Crystal  Space group  System  Functional  Result
intermetallic Ti$_2$Ni$_4$ZnAl  P-3m1  -1.2% uniaxial strain along [1-100]  HISS  density of states within about 0.2 eV of the Fermi level 0.581 states/eV per atom; energy relative to the unstrained cell 0.903 meV/atom; uniaxial stress, positive in tension -1.921 GPa
Ba$_2$FNiO$_3$  P4/nmm  -  DFT (PBEsol)  density of states within about 0.4 eV of the Fermi level 0.436 states/eV per atom; spin polarisation near the Fermi level 9.92 %; shear modulus (Hill average) 43.19 GPa; Young's modulus (Hill average) 112.9 GPa; elastic constant C11 164.6 GPa; elastic constant C12 86.44 GPa